## HfZr4Se10 (P-3m1), +2% uniaxial strain along [11-20]
rVV10 results
lowest optical phonon frequency at Γ (imaginary shown as negative): 13.59 1/cm

## ordered Ba2In1.5Ga1.5Si (Imm2)
r²SCAN results
average volume per atom: 30.7 Å^3/atom

## dicadmium stannate (C2/m)
DFT-LDA results
hole conductivity effective mass (directional harmonic mean): 1.446 m_e

## InPd4Sr (F-43m)
PET-OMat-S (machine-learned potential) results
average volume per atom: 19.4 Å^3/atom

## LuNiZn4 (P-6m2)
AM05 results
near-Fermi-level density of states (DOS, window half-width ≈ 0.2 eV): 0.492 states/eV per atom

## Be2Cd3STe4 (Imm2)
r²SCAN results
hole conductivity effective mass (directional harmonic mean): 0.465 m_e
highest Gamma-point phonon wavenumber of the calculated cell: 515.7 1/cm
mixing energy relative to Be5STe4 and Cd5STe4 in the Imm2 structure: 21.22 meV per atom

## Ca4SSe3 (Pmmm)
DD-r2SCANH results
theoretical direct gap Eg,dir: 3.770 eV

## Cu2BeSiS4 (I-42m), +2% equibiaxial strain in (100)
EV93 results
mean clamped-ion dielectric constant: 6.685
mean long-wavelength refractive index: 2.586

## SnGe3S8 (P-4), on the lattice of SnGe3Se8
r2SCAN50 results
theoretical direct gap Eg,dir: 5.918 eV

## PbSn3CaS5 (Imm2)
GGA-PBEsol results
highest Gamma-point phonon wavenumber of the calculated cell: 243.3 1/cm

## CaScZn4 (F-43m)
PET-OMat-S (machine-learned potential) results
bulk elastic modulus: 61 GPa

## ordered GaAs0.4Sb0.6 (Imm2)
GW (G0W0@r2SCAN) results
theoretical direct gap Eg,dir: 0.849 eV